At the r2SCAN level, the TmMo$_6$Se$_8$ Chevrel phase(10-11) surface (top layer a half-occupied layer of Tm, then Se) shows a surface relaxation Δz of the outer Tm atoms (relative to the slab center, outward positive) of -1.85 Å.
At the r2SCAN level, the (111) surface of SmRh3B (space group Pm-3m) (ending in half a plane of B over SmRh3) shows a surface relaxation Δz of the outer B atoms (relative to the slab center, outward positive) of -0.20 Å.
At the r2SCAN+rVV10 level, the BeSnSb$_2$(101) surface (space group I-42d) (top layer a half-occupied layer of Sb, then Be) shows a surface relaxation Δz of the outer Sb atoms (relative to the slab center, outward positive) of -0.09 Å.
At the r2SCAN level, the Pd$_3$Pt$_2$Ag(100) surface (space group P4/mmm) (top layer a half-occupied layer of Pt$_2$Ag, then 3 Pd) shows a surface relaxation Δz of the outer Pt atoms (relative to the slab center, outward positive) of -0.31 Å and a surface relaxation Δz of the outer Ag atoms (relative to the slab center, outward positive) of -0.05 Å.